DFT results

Formula  Case  Method  Result
Pd in place of one Ru atom 0.8 Å below the stepped Ru(10-15) surface  -  rev-vdW-DF2  perpendicular height of palladium measured from the outermost atoms of the clean surface -0.59 Å; deviation of the palladium atom from the regular lattice position 0.19 Å; d_min(Pd–Ru) 2.68 Å; Bader net atomic charge Q(Pd) -0.27 e; largest shift in a host atom's position 0.05 Å
Pd replacing one Rh atom at a depth of 0.5 Å in Si-terminated RhSi(011) (MnP structure)  c > a > b cell setting  rev-vdW-DF2  perpendicular height of palladium measured from the outermost atoms of the clean surface -0.44 Å; deviation of the palladium atom from the regular lattice position 0.09 Å; d_min(Pd–Si) 2.42 Å; d_min(Pd–Rh) 2.79 Å; Bader net atomic charge Q(Pd) -0.64 e; largest shift in a host atom's position 0.07 Å